the reaction CH3CH2I* → CH2CH2I* + H* on Ru(0001) precovered with 11.8 F per nm², 1.02 nm² cell / optB88-vdW//rev-vdW-DF2 (remark: the same calculation in rev-vdW-DF2 missed its lab check on clean surfaces' barriers; the barrier may be far too high, as the path may not begin at the reactant's lowest pose) / activation barrier from the adsorbed reactant: 1.94 eV / reverse activation barrier from the separately adsorbed products: 0.12 eV / energy of the transition state relative to the gas-phase reactant: 0.49 eV
surface step chd* → cyclo[CH2CHCHCHCHCH]* + H* on the Ir(111) surface carrying 5.8 preadsorbed CO per nm², 1.03 nm² cell, chd: 1,3-cyclohexadiene / optB88-vdW//rev-vdW-DF2 (remark: the same calculation in rev-vdW-DF2 missed its lab check on clean surfaces' barriers; the layer rearranges into a higher form than its reference, and a lower one may exist) / activation barrier from the adsorbed reactant: 0.69 eV / energy of the transition state less that on the clean surface, both relative to the gas: 0.82 eV
the reaction HCOOH* → CHOH* + O* on Rh(111) precovered with 1.9 (MeCp) per nm², 1.57 nm² cell / rev-vdW-DF2 (remark: this method missed its lab check on clean surfaces' barriers) / activation barrier from the adsorbed reactant: 0.93 eV / reverse activation barrier from the separately adsorbed products: 0.84 eV / energy of the transition state relative to the gas-phase reactant: 0.30 eV
HCOOH* → COOH* + H* on Cp-precovered Mo(321) (2.4 Cp/nm²), surface cell area 1.67 nm² / optB88-vdW//rev-vdW-DF2 (remark: the same calculation in rev-vdW-DF2 missed its lab check on clean surfaces' barriers; the layer has a lower arrangement that the search missed; the barrier may be far too high, as the path may not begin at the reactant's lowest pose) / activation barrier from the adsorbed reactant: 0.79 eV / reverse activation barrier from the separately adsorbed products: 1.00 eV
surface decomposition of CH2CH(CH2)NH2* to CH2CH(CH2)NH* + H* on the Al termination of NiAl(100) / RPBE//rev-vdW-DF2 / activation barrier from the adsorbed reactant: 1.32 eV